Compound	Space group	System	Theory	Result
Y5Ge3	P63/mcm	at 1.5 GPa	PBEsol	volume per atom 23.8 Å3/atom
ZrSnS₂Se₂	P3m1	-	HSE06@PBE	calculated min. direct gap 2.123 eV